Co2WNbTi2 (space group I4/mmm); r2SCAN+rVV10 (remark: doubtful: it includes the strain energy of another functional's geometry); energy of mixing ΔE_mix (reference states: Ti3WCo2 and Nb3WCo2, both in space group P4/mmm): 28.69 meV/atom